Computed values

* SbSeCl, I(Cl) center in a sheet, substituted fraction x = 1/12: MS1 (remark: doubtful: it includes the strain energy of another functional's geometry) ΔE_sub 0.52 eV
* wurtzite-stannite Cu2CdSiS4, Nb(Cd) center, substituted fraction x = 1/4: LDA (remark: doubtful: it includes the strain energy of another functional's geometry) ΔE_sub 1.69 eV
* Zn3STe2 in C222, orthorhombic, Al(Zn) center (next to 4 Te), substituted fraction x = 1/12: GGA-PBEsol ΔE_sub 0.79 eV
* Ca2MgAu3Al4 in C222, orthorhombic, Ga(Al) center (site 1 of 3), substituted fraction x = 1/12: HSE06 ΔE_sub 0.20 eV
* MgZn3W4O16 in P2, monoclinic, S(O) center (site 8 of 8), substituted fraction x = 1/32: HSE06 ΔE_sub 3.63 eV
* Pd8GaTe2 in P-1, triclinic, In(Pd) center (next to 8 Pd and 3 Te), substituted fraction x = 1/24: HSE06 (remark: doubtful: it includes the strain energy of another functional's geometry) ΔE_sub 0.14 eV
* Sr4Bi2Sb in I-42d, Ga substituting for Sb, 1 in 4: PET-OMAD-S (machine-learned potential) ΔE_sub 1.50 eV
* In4Te2SeS in R3m, rhombohedral, As(Te) center (site 1 of 2), substituted fraction x = 1/8: rVV10 ΔE_sub 0.93 eV